DFT results

Ga2O3 in the amorphous state, O atom (bonded to 3 Ga; 2.74 Å from the defect) at an O vacancy (charge +2; the missing O was bonded to 3 Ga; nearest metals Ga at 1.8 Å, Ga at 2.5 Å, Ga at 2.5 Å, Ga at 2.5 Å and Ga at 3.1 Å)
functional: r2SCAN
remark: not checked against measurements; a learned potential made the glass; includes a lasting rearrangement of the glass; without the cell's charged background, about 0.2 eV higher per unit of positive charge; with the core hole its sign may differ
O 1s binding energy shift without final-state effects, relative to the O average in the defect-free film: 0.22 eV
initial-state O 1s core-level binding energy shift relative to the same atom in the defect-free structure: 0.03 eV